r2SCAN+rVV10 run on Ba6AsP2N in P21/c finished: average atomic basin volume of barium from Bader analysis = 31.3 Å³, average atomic basin volume of arsenic from Bader analysis = 44.3 Å³, average atomic basin volume of phosphorus from Bader analysis = 45.6 Å³, average atomic basin volume of nitrogen from Bader analysis = 21.5 Å³
DFT (r2SCAN) run on TiSbS2 in R-3m finished: average atomic basin volume of titanium from Bader analysis = 9.0 Å³, average atomic basin volume of antimony from Bader analysis = 28.4 Å³, average atomic basin volume of sulfur from Bader analysis = 23.2 Å³
DFT (r2SCAN) run on Pd2Cu9Au in P4/mmm finished: average atomic basin volume of palladium from Bader analysis = 15.6 Å³, average atomic basin volume of copper from Bader analysis = 11.3 Å³, average atomic basin volume of gold from Bader analysis = 17.9 Å³
DFT (r2SCAN) run on LaGaF6 in Fm-3m finished: average atomic basin volume of lanthanum from Bader analysis = 19.7 Å³, average atomic basin volume of gallium from Bader analysis = 6.4 Å³, average atomic basin volume of fluorine from Bader analysis = 16.9 Å³
r2SCAN+rVV10 run on Sn5Se6 in C2/m finished: average atomic basin volume of tin from Bader analysis = 21.8 Å³, average atomic basin volume of selenium from Bader analysis = 31.4 Å³
DFT (r2SCAN) run on Ca2YAg in P4mm finished: average atomic basin volume of calcium from Bader analysis = 25.1 Å³, average atomic basin volume of yttrium from Bader analysis = 38.7 Å³, average atomic basin volume of silver from Bader analysis = 41.0 Å³
DFT (r2SCAN) run on SrPdScSe3 in Cmcm finished: average atomic basin volume of strontium from Bader analysis = 19.0 Å³, average atomic basin volume of palladium from Bader analysis = 19.5 Å³, average atomic basin volume of scandium from Bader analysis = 11.0 Å³, average atomic basin volume of selenium from Bader analysis = 29.7 Å³
DFT (r2SCAN) run on Sr3In2O6 in I4/mmm finished: average atomic basin volume of strontium from Bader analysis = 17.4 Å³, average atomic basin volume of indium from Bader analysis = 12.9 Å³, average atomic basin volume of oxygen from Bader analysis = 15.8 Å³